Calculations on Sr3Ga2Si4 (C2/m) with DFT (r2SCAN) yield an abs. cross section per particle volume (small sphere in water, 400–700 nm) of 9.3 μm²/μm³ and an abs. cross section per particle volume (small sphere in water, 700–1350 nm) of 3.5 μm²/μm³.
With DFT (r2SCAN), we obtain for NiAgAu (P4/nmm) a formation energy of 0.04 eV/atom.
With r²SCAN+rVV10, we obtain for RbLiCaI4 (P21/m) a formation energy of -1.63 eV/atom.
With DFT (r2SCAN), we obtain for Sr4Th3PuN8 (R-3m) a m_h* (ab plane) of 0.48 mₑ and a hole effective mass along c of 1.8 mₑ.